compound; symmetry; theory; volume per atom [Å³ per atom]
Ag4VHf5; Cmmm; MACE-MPA-0 (machine-learned potential); 19
CaPbSn2Te2S2; Imma; GGA-PBEsol; 28
ScYS3; Cmcm; LDA; 19
WRh2O6; P4_2/mnm; GGA-PBEsol; 11